Simulation summary

With HSE, we obtain for SrLaAgSe3 (Cmcm) a formation energy per atom of -1.76 eV atom⁻¹.